We ran r2SCAN on a bismuth substitutional on tellurium in a sheet of TaWS3Te (1/6 substitution) (remark: doubtful) and found that its WF is 5.77 eV.